[PBEsol, with HSE06's band energies] Na2PtH4 in #139, carriers: electrons: HSE06 electron DOS effective mass = 0.55 m0